Compound	Case	Theory	Remark	Hf 4f7/2 CLS relative to the substrate component [eV]
hydroxylated (1̄11) surface of monoclinic HfO₂ with 2.3 terminal and 2.3 bridging OH groups per nm²	Hf atom (in C13H17Hf; bonded to 11 C, and to O of the surface) of the adsorbed product of the step O-H* + Hf(MeCp)2Me(OMe) → O-Hf(MeCp)2Me* + MeOH, areal coverage of 0.76 per square nanometer	PBEsol ΔSCF on r²SCAN+rVV10 geometries	its lab check passed, but had no case like this; the product may have lower forms; less sure for a transition metal in a compound	-0.65